LAK with a full core hole on r²SCAN geometries gives an O atom (neighbours Ga at 1.84 Å (which has 4 O), In at 2.06 Å (4 O), In at 2.22 Å (6 O); 2.46 Å from the defect) at an O vacancy (charge +2; the missing O was bonded to 2 In and 1 Ga; nearest metals Ga at 2.1 Å, In at 2.5 Å, In at 2.5 Å, Ga at 2.6 Å and Ga at 3.3 Å) in am-InGaZnO₄ (1 eV broadening, energy scale calibrated to ZnO's measured peak) (remark: such values missed their lab check; a learned potential made the glass) an onset of the O K-edge absorption (where the cross-section reaches 0.25 Mb) of 531.58 eV, a centroid of the O K-edge absorption (over 528 to 548 eV) of 538.10 eV, a peak energy of the O K-edge absorption (1st of 2 peaks) of 535.5 eV and a peak energy of the O K-edge absorption (2nd of 2 peaks) of 540.3 eV.